HSE06 run on zinc-blende GaP (F-43m) finished: computed Eg = 2.28 eV; vs experimental value: band gap = 2.24 eV (sphalerite, 298 K)
PET-OMAD-S (machine-learned potential) run on La₄S₄TeSe (#12) finished: K0 = 40 GPa